DFT results

crystal; symmetry; system; theory; remark; result
AlCuAu; P3m1; -; r²SCAN; -; volume 14.6 Å³/atom
WIn6O12; R-3; -; PBEsol; without LO-TO splitting; highest zone-center phonon frequency 800 cm-1
Zn2SeTe; P3m1; -; Stillinger-Weber (force field); -; "elastic constant C44 22.78 GPa; Poisson's ratio (Hill average) 0.322; longitudinal speed of sound in a polycrystal 4.511 km/s; transverse speed of sound in a polycrystal 2.314 km/s; elastic Debye temperature 262.0 K"
AlB3Sb3As; Cm; -; PBEsol; -; formation energy 0.31 eV/atom
zinc zirconate (ZnZrO3); Pnma; -; optB88-vdW; -; hole mass (harmonic mean over directions) 1.006 m_e
Hg2GeSiAs4; I-42m; -; r2SCAN+SOC; doubtful: it includes the strain energy of another functional's geometry; formation energy 0.02 eV/atom
TlAsF6; R-3; -1.5% biaxial strain in the (11-20) plane; PBEsol; -; "energy relative to the unstrained cell 0.761 meV/atom; mean in-plane stress, positive in tension -0.551 GPa"
FrIrF6; R-3; -; r²SCAN; -; net magnetic moment 0.25 μB/atom
Zr3HfCN3; Pm-3m; -; r²SCAN; -; formation energy -1.74 eV/atom
Zn2Pt2Si; P-3m1; -; PBEsol; -; "resistivity times mean free path, ρλ (in the basal plane) 9.985 10⁻¹⁶ Ω m²; resistivity times mean free path, ρλ (along c) 14.65 10⁻¹⁶ Ω m²; Poisson's ratio (Hill average) 0.372; longitudinal speed of sound in a polycrystal 4.416 km/s; transverse speed of sound in a polycrystal 1.990 km/s; elastic Debye temperature 268.5 K"
AlGa3NAs3; Pmm2; -; r2SCAN+SOC; -; formation energy -0.33 eV/atom
Zn3CdMg2O6; P3m1; (10-10) in-plane biaxial strain of +1.6%, no out-of-plane cell relaxation; MACE-MPA-0 (machine-learned potential); -; "energy relative to the unstrained cell 5.887 meV/atom; mean in-plane stress, positive in tension 5.368 GPa"